DFT results

C substituting for Ge (C$_\text{Ge}$) (site 3 of 5) in orthorhombic SnGe$_5$Si$_8$ in Imm2, no. 44 (1/10 substitution) was studied in DFT-LDA (remark: doubtful: it includes the strain energy of another functional's geometry), where its substitutional energy equals 1.8 eV.

The (001) surface of Fe5Co6Si in Immm (5.9 Å film) was studied in PBEsol+SOC, where its γ$_{surf}$ equals 2.7 J/m2.

P substituting for Sb (P$_\text{Sb}$) (4-fold site) in orthorhombic PdIrLaSb$_2$ in Cmme, no. 67 (1/12 substitution) was studied in DFT (PBEsol), where its substitutional energy equals -0.7 eV.

Within r²SCAN+rVV10, a thin (10$\bar{1}$0)-oriented layer of TlYMg (approximately 13 Å thick) is found to have an average DOS within approximately ±0.2 eV of the Fermi level of 0.570 states/eV per atom.

monoclinic ordered Sn$_{0.6}$Ge$_{0.4}$Se$_2$ in C2/m, no. 12 was studied in rVV10, where its average DOS within approximately ±0.4 eV of the Fermi level equals 0.358 states/eV per atom, its shear modulus (VRH average) equals 14.91 GPa, its E$_{Hill}$ equals 39.35 GPa and its Poisson's ratio (Hill) equals 0.320.

Within PET-OMAD-S (machine-learned potential), tetragonal Ag$_2$Au$_3$ (110) in P4/m, no. 83 (4.5-Å-thick slab) is found to have a γ$_{surf}$ of 1.3 J/m2.

Within r2SCAN meta-GGA, Si substituting for Ga (site 2 of 5) in InGa5N5As in Cm (1 in 15) is found to have an a-axis lattice constant of 12.61 Å, a length of lattice vector b of 3.366 Å, a c lattice constant of 8.060 Å, an average bond length at the dopant site (3 nearest neighbors) of 1.791 Å and a ΔV$_{atom}$/V$_{atom}$ of 0.709 %.

Within r2SCAN meta-GGA, orthorhombic Ni$_4$Yb$_2$AsP$_3$ in Amm2, no. 38 is found to have a bulk modulus of 131 GPa.